crystal & functional & remark & D_0 [eV] \\
\hline
gas-phase dissociation As(OMe) → As + OCH3 & r2SCAN-D4//ωB97X-D3(BJ) & not checked against measurements & 2.65 \\
dissociation of gaseous SnH3(NH2) into SnH3 and NH2 & r2SCAN-D4//ωB97X-D3(BJ) & not checked against measurements & 2.91 \\